Simulation summary

α-P4S4 by r²SCAN+D4 -> crystal density 2.23 g/cc, energy relative to competing phases 26 meV/atom; vs observed: density 2.22 g/cm³ (α, 290 K, monoclinic)
NaAgS [P4/nmm] by r2SCAN -> formation energy from the elements -0.73 eV per atom
YBeB [P63/mmc] by r2SCAN -> compression modulus 114 GPa
Sr2NdFe3O9 [P-3c1] by r²SCAN+U -> crystal density 6.06 g/cc, energy relative to competing phases -2 meV/atom